DFT results

amorphous Si3N4 with NH2 and NH surface densities of 4.3 and 4.3 nm⁻², etch step (*N)SiF3 + HF(g) → *NH + SiF4(g) (HF breaking the last Si-N back bond, with a neighbouring group of the surface as the proton's relay; once the site has reacted with 2 HF), Si site with initial Si-F bond lengths of 1.57, 1.58 and 1.59 Å and Si-N of 1.68 Å, cleavage of the 1.68 Å bond, 1.16 nm² surface cell
functional: rev-vdW-DF2//r2SCAN+rVV10
remark: not checked against measurements; one patch of a glass that a learned potential made; one site of one small amorphous model; the reference surface relaxed to a lower form; the surface is metastable, as it has a lower form
initial-state adsorption energy E_ad (negative for binding): -0.80 eV
reaction energy from separated reactants to separated products at the most favorable site found: -0.80 eV

bare (010) face of alpha-phase MoO3, ligand transfer O* + SOBr2 → O-SOBr* + Br*, which hands Br to a top Mo atom (originally bonded to 6 O), 1.29 nm² supercell
functional: r2SCAN+rVV10
remark: not checked against measurements; the slab may be too thin
binding energy of the reactant on the surface before reaction (negative if bound): -0.42 eV
ΔE from the separated reactants to the product: 1.01 eV

amorphous SiO2 (1.4 free OH per nm²), ligand transfer O* + BBr3 → O-BBr2* + Br*, which hands Br to a top Si atom (originally bonded to 4 O), 1.45 nm² supercell
functional: r2SCAN+rVV10
remark: not checked against measurements; one patch of a glass that a learned potential made; the site is in a strained three-membered ring; the surface is metastable, as it has a lower form
binding energy of the reactant on the surface before reaction (negative if bound): -0.59 eV
ΔE from the separated reactants to the product: -1.98 eV

(111) surface of germanium with every outermost atom terminated by a single hydrogen atom, etch step Br2(g) → Br (on a further Ge) + Br (on a further Ge), with the surface's Ge-Ge and Ge-Ge parted, and Ge-H formed (the first reaction of Br2 near the Ge-Ge back bond of (*Ge)GeBr3), cell area 1.25 nm²
functional: r2SCAN+rVV10
remark: not checked against measurements
initial-state adsorption energy E_ad (negative for binding): -0.42 eV
reaction energy ΔE_r (product relative to isolated reactants): -0.28 eV

clean (110) facet of rutile-structured TiO2, ligand transfer O* + Htfac → O-H* + tfac* (tfac = trifluoroacetylacetonate), which hands tfac to a top Ti atom (originally bonded to 5 O), 1.15 nm² supercell
functional: HSE06-D3(BJ)//r2SCAN+rVV10
remark: not checked against measurements; sensitive to the slab's thickness
binding energy of the reactant on the surface before reaction (negative if bound): -1.44 eV
ΔE from the separated reactants to the product: -2.20 eV

otherwise H-covered 4H-SiC(0001), reaction H(g) + CH3* → CH2* + H2(g) (abstraction by a radical) at a surface Si atom, a neighbouring Si bears H, 0.98 nm² cell
functional: rev-vdW-DF2//r2SCAN+rVV10
remark: not checked against measurements
pre-reaction adsorption energy, negative when bound: -0.08 eV
reaction energy ΔE, separated reactants → adsorbed products (before desorption): -0.28 eV
ΔE_des of the gaseous product: 0.04 eV

adsorbate-free rutile GeO2(110), etch step ClF3(g) → ClF2 (on 1 O) + F (on 1 Ge) (ClF3 breaking its Cl-F bond), cell area 1.07 nm²
functional: HSE06-D3(BJ)//r2SCAN+rVV10
remark: not checked against measurements; sensitive to the slab's thickness
initial-state adsorption energy E_ad (negative for binding): -0.79 eV
reaction energy ΔE_r (product relative to isolated reactants): -1.87 eV

dimer-reconstructed diamond(100)-(2×1) capped with one H per dimer atom, etch step (*C)2(*CH)CH + HCl(g) → (*C)2CHCl + *CH2 (HCl breaking the C-C dimer bond), cell area 1.01 nm²
functional: HSE06-D3(BJ)//r2SCAN+rVV10
remark: not checked against measurements
initial-state adsorption energy E_ad (negative for binding): -0.17 eV
reaction energy ΔE_r (product relative to isolated reactants): 1.44 eV

fluorinated m-ZrO2(-111), F areal density 18.0 × 10¹⁴ cm⁻², ligand transfer F* + SiHCl(CH3)2 → H* + SiFCl(CH3)2, which hands H to a top Zr atom (originally bonded to 5 F and 3 O), 1.33 nm² supercell
functional: HSE06-D3(BJ)//r2SCAN+rVV10
remark: not checked against measurements; the starting site has a lower form; the surface is metastable, as it has a lower form
binding energy of the reactant on the surface before reaction (negative if bound): -0.76 eV
reaction energy before product desorption, relative to the separated reactants: 0.00 eV
energy of reaction from isolated reactants to desorbed products, with the surface in its most stable structure found: 0.26 eV

hydroxylated monoclinic HfO2(-111), with 2.3 terminal OH and 2.3 bridging OH per nm², reaction O-H* + HfCl4 → O-HfCl3* + HCl (first ligand exchange), 1.31 nm² cell
functional: r2SCAN+rVV10
remark: not checked against measurements; other bonds change too
pre-reaction adsorption energy, negative when bound: -3.01 eV

H/InN(0001), with the reaction site excluded from the H coverage, reaction NH3(g) + Cl* → NH2* + HCl(g) (exchange with a surface group; the molecule's H atom bonds to the surface group's Cl atom, and the rest of the molecule stays on the surface) at a surface In atom, 75% H coverage of the top-layer atoms, H bonded to a neighbouring In, lateral cell area 1.30 nm²
functional: ωB97M-V//r2SCAN+rVV10
remark: not checked against measurements
pre-reaction adsorption energy, negative when bound: -1.88 eV
reaction energy after desorption of the gaseous product, relative to the separated reactants: 0.77 eV

β-ZrF4(100) with one added ZrF4 unit, ligand transfer F* + AlCl(CH3)2 → Cl* + AlF(CH3)2, which hands Cl to the added Zr atom (originally bonded to 6 F), 1.54 nm² cell
functional: HSE06-D3(BJ)//r2SCAN+rVV10
remark: not checked against measurements
binding energy of the reactant on the surface before reaction (negative if bound): -1.64 eV
ΔE_r from isolated reactants to desorbed products: 0.16 eV
reaction energy before product desorption, relative to the separated reactants: -1.73 eV
energy change on desorption of the gaseous product: 1.89 eV

H-terminated GaP(001)-(2×2), reaction GaCl3(g) + H* → GaCl2* + HCl(g) (exchange with a surface group; the molecule's Cl atom bonds to the surface group's H atom, and the rest of the molecule stays on the surface) at a surface P atom, H coverage of one per dimer, A = 1.18 nm²
functional: r2SCAN+rVV10
remark: not checked against measurements
reactant E_ad (negative for exothermic adsorption): -1.79 eV
ΔE from infinitely separated reactants to infinitely separated products: 0.37 eV
ΔE (separated reactants → adsorbed products, before desorption): -0.08 eV
energy required to desorb the gaseous product: 0.46 eV

otherwise H-passivated Ge(001)-2×1 surface, reaction SbH3(g) → SbH2* + H* (dissociative adsorption; SbH2 goes to the Sn atom and H to the Ge atom) at the two atoms of one dimer (bare Ge and bare Sn), 2.56 nm² supercell
functional: r2SCAN+rVV10
remark: not checked against measurements
pre-reaction adsorption energy, negative when bound: -0.79 eV
E(product, best site found) − E(separated reactants): -1.93 eV

hydroxyl-terminated α-Al2O3(0001), 15.3 bridging OH per nm², reaction O-H* + Ta(NtBu)(NEt2)3 → O-Ta(NtBu)(NEt2)2* + HNEt2 (first ligand exchange), 1.37 nm² supercell
functional: HSE06-D3(BJ)//r2SCAN+rVV10
remark: not checked against measurements
pre-reaction adsorption energy, negative when bound: -1.44 eV
reaction energy after desorption of the gaseous product, relative to the separated reactants: -1.14 eV
reaction energy at the most stable site found, from separated reactants to separated products: -2.08 eV
reaction energy ΔE, separated reactants → adsorbed products (before desorption): -0.44 eV

(0001) surface of GaN with an Cl : top-Ga ratio of 3 : 4, etch step *GaCl2 + HCl(g) → *GaCl2-Cl + H (on 1 N), where Cl is shared with Ga and Ga (HCl splitting its H-Cl bond), 1.05 nm² supercell
functional: ωB97M-V//r2SCAN+rVV10
remark: not checked against measurements; the polar slab has an unscreened field
binding energy of the reactant on the surface before reaction (negative if bound): -0.19 eV
ΔE from the separated reactants to the product: 0.93 eV

Si0.5Ge0.5(100)-(2×1), with one F on each dimer atom, etch step (*Si)GeF3 + F2(g) → *SiF + GeF4(g) (F2 breaking the last Ge-Si back bond; once the site has reacted with 2 F2), at a site where one Ge atom starts bonded to F at 1.70, F at 1.74, F at 1.75, Si at 2.38 Å, 1.22 nm² cell
functional: rev-vdW-DF2//r2SCAN+rVV10
remark: not checked against measurements; one random arrangement of the alloy
binding energy of the reactant on the surface before reaction (negative if bound): -0.09 eV

otherwise H-passivated Si(001)-2×1 surface, reaction SiF4(g) → SiF3* + F* (dissociative adsorption) at neighbouring atoms of two dimers in one row (bare Si and bare Si), 2.36 nm² supercell
functional: HSE06-D3(BJ)//r2SCAN+rVV10
remark: not checked against measurements
pre-reaction adsorption energy, negative when bound: -0.29 eV
ΔE_rxn from the separated reactants to the product: -2.15 eV

TiN(111) where the next N layer is entirely NH, reaction N-Ti(NEtMe)3* + NH3 → N-Ti(NH2)(NEtMe)2* + HNEtMe (co-reactant's ligand exchange; following N-H* + Ti(NEtMe)4 → N-Ti(NEtMe)3* + HNEtMe; the grafted Ti is bonded to one N of the surface), 0.93 nm² supercell
functional: RPBE//r2SCAN+rVV10
remark: not checked against measurements
pre-reaction adsorption energy, negative when bound: 0.11 eV
reaction energy after desorption of the gaseous product, relative to the separated reactants: -0.27 eV
reaction energy ΔE, separated reactants → adsorbed products (before desorption): 0.53 eV
ΔE_des of the gaseous product: -0.80 eV

bare (110) surface of GaSb, etch step *GaF + HF(g) → *GaF-F + H (on 1 Sb), where F is shared with Ga (HF splitting its H-F bond; once the site has reacted with 1 HF), cell area 1.58 nm²
functional: RPBE//r2SCAN+rVV10
remark: not checked against measurements
initial-state adsorption energy E_ad (negative for binding): -0.35 eV
reaction energy ΔE_r (product relative to isolated reactants): 0.07 eV

InF3 surface with (01-12) orientation, ligand transfer F* + AlCl(CH3)2 → CH3* + AlFCl(CH3), which hands CH3 to a top In atom (originally bonded to 6 F; already with 1 CH3 in place of as many F), 1.17 nm² supercell
functional: ωB97M-V//r2SCAN+rVV10
remark: not checked against measurements
binding energy of the reactant on the surface before reaction (negative if bound): -2.36 eV
energy of reaction from isolated reactants to desorbed products, with the surface in its most stable structure found: -0.18 eV

bare β-Ga2O3(010), etch step CF3I(g) → CF3 (on 1 O) + I (on 2 Ga), with the surface's Ga-O formed, and Ga-O and Ga-O parted (CF3I breaking its C-I bond), 1.37 nm² cell
functional: rev-vdW-DF2//r2SCAN+rVV10
remark: not checked against measurements; the surface is metastable, as it has a lower form
initial-state adsorption energy E_ad (negative for binding): -0.86 eV
reaction energy ΔE_r (product relative to isolated reactants): -3.01 eV

amorphous HfF4, ligand transfer F* + SiHCl(CH3)2 → H* + SiFCl(CH3)2, which hands H to a top Hf atom (originally bonded to 6 F), 1.39 nm² supercell
functional: r2SCAN+rVV10
remark: not checked against measurements; one site of one small amorphous model
binding energy of the reactant on the surface before reaction (negative if bound): -0.88 eV
ΔE_r from isolated reactants to desorbed products: 0.90 eV
reaction energy before product desorption, relative to the separated reactants: 0.09 eV
energy change on desorption of the gaseous product: 0.81 eV